Compound & Space group & Functional & Result \\
\hline
La$_{2}$SnSb & Cmcm, No. 63 & r2SCAN+rVV10 & unscreened free-electron (Drude) plasma energy 2.06 eV; smallest eigenvalue of the unscreened plasma frequency tensor 1.68 eV; position of the lowest plasmon resonance 13.17 eV; total solar absorptance of an opaque surface 58 %; visible light transmittance of a 10 nm film 34 %; spectral width of the hyperbolic regime 0.00 eV \\
Y2Zn2Ga & Cmmm & r²SCAN & unscreened free-electron (Drude) plasma energy 4.52 eV; smallest eigenvalue of the unscreened plasma frequency tensor 3.63 eV; position of the lowest plasmon resonance 13.39 eV; negative of the ratio of the real to the imaginary part of the permittivity at 633 nm 0.03; total solar absorptance of an opaque surface 43 %; visible light transmittance of a 10 nm film 32 % \\
MoPdAu & I4mm, No. 107 & r²SCAN & unscreened free-electron (Drude) plasma energy 6.25 eV; smallest eigenvalue of the unscreened plasma frequency tensor 5.71 eV; position of the lowest plasmon resonance 11.36 eV; negative of the ratio of the real to the imaginary part of the permittivity at 633 nm 0.56; total solar absorptance of an opaque surface 31 %; visible light transmittance of a 10 nm film 25 % \\
RhIrCuGa & F-43m, No. 216 & r²SCAN & unscreened free-electron (Drude) plasma energy 6.16 eV; position of the lowest plasmon resonance 20.54 eV; negative of the ratio of the real to the imaginary part of the permittivity at 633 nm 0.05; total solar absorptance of an opaque surface 38 %; visible light transmittance of a 10 nm film 26 %; mean interband ε″ (800–2500 nm) 25 \\
CaLa2MgNi & P4/mmm & r²SCAN & unscreened free-electron (Drude) plasma energy 3.31 eV; smallest eigenvalue of the unscreened plasma frequency tensor 2.89 eV; position of the lowest plasmon resonance 10.39 eV; negative of the ratio of the real to the imaginary part of the permittivity at 633 nm 0.23; total solar absorptance of an opaque surface 41 %; visible light transmittance of a 10 nm film 30 % \\
Mg$_{3}$RuRh$_{2}$In$_{3}$ & P-62m, No. 189 & r²SCAN & unscreened free-electron (Drude) plasma energy 4.37 eV; smallest eigenvalue of the unscreened plasma frequency tensor 3.80 eV; position of the lowest plasmon resonance 14.11 eV; negative of the ratio of the real to the imaginary part of the permittivity at 633 nm 0.24; total solar absorptance of an opaque surface 38 %; visible light transmittance of a 10 nm film 29 % \\
Ta2RhAu & P4/mmm & r²SCAN & unscreened free-electron (Drude) plasma energy 6.14 eV; smallest eigenvalue of the unscreened plasma frequency tensor 5.03 eV; position of the lowest plasmon resonance 13.51 eV; negative of the ratio of the real to the imaginary part of the permittivity at 633 nm 0.22; total solar absorptance of an opaque surface 36 %; visible light transmittance of a 10 nm film 20 % \\
CaYAu$_{5}$Ga$_{2}$ & P4/mmm, No. 123 & r²SCAN & unscreened free-electron (Drude) plasma energy 5.44 eV; smallest eigenvalue of the unscreened plasma frequency tensor 5.15 eV; position of the lowest plasmon resonance 11.72 eV; negative of the ratio of the real to the imaginary part of the permittivity at 633 nm 0.42; total solar absorptance of an opaque surface 32 %; visible light transmittance of a 10 nm film 25 % \\
Nb$_{5}$Mo$_{3}$ & P4/mmm, No. 123 & r²SCAN & unscreened free-electron (Drude) plasma energy 7.23 eV; smallest eigenvalue of the unscreened plasma frequency tensor 6.29 eV; position of the lowest plasmon resonance 11.01 eV; negative of the ratio of the real to the imaginary part of the permittivity at 633 nm 0.12; total solar absorptance of an opaque surface 32 %; visible light transmittance of a 10 nm film 16 % \\
Sr$_{2}$Cu$_{2}$Al & C2/c, No. 15 & r²SCAN & unscreened free-electron (Drude) plasma energy 3.06 eV; smallest eigenvalue of the unscreened plasma frequency tensor 2.32 eV; position of the lowest plasmon resonance 10.04 eV; negative of the ratio of the real to the imaginary part of the permittivity at 633 nm 0.64; total solar absorptance of an opaque surface 35 %; visible light transmittance of a 10 nm film 36 % \\
Au$_{5}$Sn$_{2}$Ge$_{2}$ & C2/m, No. 12 & r²SCAN & unscreened free-electron (Drude) plasma energy 4.75 eV; smallest eigenvalue of the unscreened plasma frequency tensor 3.87 eV; position of the lowest plasmon resonance 11.76 eV; negative of the ratio of the real to the imaginary part of the permittivity at 633 nm 0.39; total solar absorptance of an opaque surface 32 %; visible light transmittance of a 10 nm film 18 % \\
YZn$_{9}$Al$_{2}$ & I4$_{1}$/amd, No. 141 & r²SCAN & unscreened free-electron (Drude) plasma energy 3.73 eV; smallest eigenvalue of the unscreened plasma frequency tensor 3.24 eV; position of the lowest plasmon resonance 13.35 eV; negative of the ratio of the real to the imaginary part of the permittivity at 633 nm 0.37; total solar absorptance of an opaque surface 28 %; visible light transmittance of a 10 nm film 10 % \\
Ca2AgGa3 & Cm & r²SCAN & unscreened free-electron (Drude) plasma energy 4.03 eV; smallest eigenvalue of the unscreened plasma frequency tensor 3.28 eV; position of the lowest plasmon resonance 12.61 eV; negative of the ratio of the real to the imaginary part of the permittivity at 633 nm 0.02; total solar absorptance of an opaque surface 42 %; visible light transmittance of a 10 nm film 20 % \\
Sc$_{6}$PtAs$_{2}$ & P-62m, No. 189 & r²SCAN & unscreened free-electron (Drude) plasma energy 2.17 eV; smallest eigenvalue of the unscreened plasma frequency tensor 1.42 eV; position of the lowest plasmon resonance 15.00 eV; negative of the ratio of the real to the imaginary part of the permittivity at 633 nm 0.17; total solar absorptance of an opaque surface 51 %; visible light transmittance of a 10 nm film 41 % \\
Ta2PtS6 & C2/m & r2SCAN+rVV10 & unscreened free-electron (Drude) plasma energy 1.83 eV; smallest eigenvalue of the unscreened plasma frequency tensor 0.19 eV; position of the lowest plasmon resonance 22.12 eV; total solar absorptance of an opaque surface 67 %; visible light transmittance of a 10 nm film 51 %; spectral width of the hyperbolic regime 0.18 eV \\
Mn$_{3}$C & Cmcm, No. 63 & r²SCAN & unscreened free-electron (Drude) plasma energy 2.93 eV; smallest eigenvalue of the unscreened plasma frequency tensor 2.37 eV; position of the lowest plasmon resonance 13.23 eV; total solar absorptance of an opaque surface 47 %; visible light transmittance of a 10 nm film 20 %; spectral width of the hyperbolic regime 0.00 eV \\
TiWFe$_{4}$ & F-43m, No. 216 & r²SCAN & unscreened free-electron (Drude) plasma energy 3.62 eV; position of the lowest plasmon resonance 9.64 eV; total solar absorptance of an opaque surface 39 %; visible light transmittance of a 10 nm film 14 %; mean interband ε″ (800–2500 nm) 49 \\
La$_{4}$IrPS$_{2}$ & P2/m, No. 10 & r2SCAN+rVV10 & unscreened free-electron (Drude) plasma energy 2.38 eV; smallest eigenvalue of the unscreened plasma frequency tensor 1.95 eV; position of the lowest plasmon resonance 11.96 eV; total solar absorptance of an opaque surface 66 %; visible light transmittance of a 10 nm film 50 %; spectral width of the hyperbolic regime 0.01 eV \\
Pt$_{2}$NiAl & I4/mmm, No. 139 & r²SCAN & unscreened free-electron (Drude) plasma energy 5.59 eV; position of the lowest plasmon resonance 18.48 eV; negative of the ratio of the real to the imaginary part of the permittivity at 633 nm 0.04; total solar absorptance of an opaque surface 39 %; visible light transmittance of a 10 nm film 19 %; mean interband ε″ (800–2500 nm) 27 \\
YGaSi & I4$_{1}$md, No. 109 & r²SCAN & unscreened free-electron (Drude) plasma energy 2.29 eV; smallest eigenvalue of the unscreened plasma frequency tensor 2.15 eV; position of the lowest plasmon resonance 15.22 eV; negative of the ratio of the real to the imaginary part of the permittivity at 633 nm 0.04; total solar absorptance of an opaque surface 44 %; visible light transmittance of a 10 nm film 25 % \\
NiPdAg & P4/nmm, No. 129 & r²SCAN & unscreened free-electron (Drude) plasma energy 6.23 eV; smallest eigenvalue of the unscreened plasma frequency tensor 5.92 eV; negative of the ratio of the real to the imaginary part of the permittivity at 633 nm 0.63; total solar absorptance of an opaque surface 29 %; visible light transmittance of a 10 nm film 26 %; spectral width of the hyperbolic regime 0.00 eV \\
Zr$_{5}$PtSb$_{3}$ & P6$_{3}$/mcm, No. 193 & r²SCAN & unscreened free-electron (Drude) plasma energy 2.78 eV; smallest eigenvalue of the unscreened plasma frequency tensor 2.11 eV; position of the lowest plasmon resonance 16.84 eV; negative of the ratio of the real to the imaginary part of the permittivity at 633 nm 0.02; total solar absorptance of an opaque surface 45 %; visible light transmittance of a 10 nm film 28 % \\
AgS & Cmcm, No. 63 & r²SCAN & unscreened free-electron (Drude) plasma energy 3.08 eV; smallest eigenvalue of the unscreened plasma frequency tensor 0.89 eV; position of the lowest plasmon resonance 1.81 eV; transparency bandwidth above the plasmon resonance 0.00 eV; total solar absorptance of an opaque surface 63 %; visible light transmittance of a 10 nm film 76 % \\
ScGa & P4/mmm, No. 123 & r²SCAN & unscreened free-electron (Drude) plasma energy 4.13 eV; smallest eigenvalue of the unscreened plasma frequency tensor 3.56 eV; position of the lowest plasmon resonance 14.32 eV; total solar absorptance of an opaque surface 44 %; visible light transmittance of a 10 nm film 24 %; spectral width of the hyperbolic regime 0.00 eV \\
LaAg$_{2}$In$_{3}$ & C2/m, No. 12 & r²SCAN & unscreened free-electron (Drude) plasma energy 3.59 eV; smallest eigenvalue of the unscreened plasma frequency tensor 2.61 eV; position of the lowest plasmon resonance 11.14 eV; negative of the ratio of the real to the imaginary part of the permittivity at 633 nm 0.40; total solar absorptance of an opaque surface 35 %; visible light transmittance of a 10 nm film 22 % \\
WRh2Zn2 & Cmmm & r²SCAN & unscreened free-electron (Drude) plasma energy 5.68 eV; smallest eigenvalue of the unscreened plasma frequency tensor 5.21 eV; position of the lowest plasmon resonance 13.39 eV; negative of the ratio of the real to the imaginary part of the permittivity at 633 nm 0.14; total solar absorptance of an opaque surface 36 %; visible light transmittance of a 10 nm film 14 % \\
TaAl & Cmcm, No. 63 & r²SCAN & unscreened free-electron (Drude) plasma energy 4.81 eV; smallest eigenvalue of the unscreened plasma frequency tensor 4.41 eV; position of the lowest plasmon resonance 19.25 eV; total solar absorptance of an opaque surface 44 %; visible light transmittance of a 10 nm film 22 %; spectral width of the hyperbolic regime 0.00 eV \\
Au$_{5}$Zn$_{2}$Al & Pbam, No. 55 & r²SCAN & unscreened free-electron (Drude) plasma energy 7.64 eV; smallest eigenvalue of the unscreened plasma frequency tensor 7.30 eV; negative of the ratio of the real to the imaginary part of the permittivity at 633 nm 0.95; total solar absorptance of an opaque surface 22 %; visible light transmittance of a 10 nm film 24 %; spectral width of the hyperbolic regime 0.00 eV \\
MgGa$_{9}$Al$_{2}$ & P6/mmm, No. 191 & r²SCAN & unscreened free-electron (Drude) plasma energy 9.34 eV; smallest eigenvalue of the unscreened plasma frequency tensor 8.54 eV; position of the lowest plasmon resonance 13.83 eV; negative of the ratio of the real to the imaginary part of the permittivity at 633 nm 3.5; total solar absorptance of an opaque surface 7 %; visible light transmittance of a 10 nm film 10 % \\
ScGeTe$_{3}$ & P2$_{1}$/m, No. 11 & r2SCAN+rVV10 & unscreened free-electron (Drude) plasma energy 2.31 eV; smallest eigenvalue of the unscreened plasma frequency tensor 1.07 eV; position of the lowest plasmon resonance 16.69 eV; total solar absorptance of an opaque surface 63 %; visible light transmittance of a 10 nm film 39 %; spectral width of the hyperbolic regime 0.02 eV \\
ZrCoPt$_{2}$ & P4/mmm, No. 123 & r²SCAN & unscreened free-electron (Drude) plasma energy 2.94 eV; smallest eigenvalue of the unscreened plasma frequency tensor 2.55 eV; position of the lowest plasmon resonance 13.43 eV; total solar absorptance of an opaque surface 42 %; visible light transmittance of a 10 nm film 12 %; spectral width of the hyperbolic regime 0.00 eV \\
ScMgZn$_{2}$ & P6$_{3}$/mmc, No. 194 & r²SCAN & unscreened free-electron (Drude) plasma energy 3.59 eV; smallest eigenvalue of the unscreened plasma frequency tensor 3.23 eV; position of the lowest plasmon resonance 12.61 eV; negative of the ratio of the real to the imaginary part of the permittivity at 633 nm 0.05; total solar absorptance of an opaque surface 45 %; visible light transmittance of a 10 nm film 26 % \\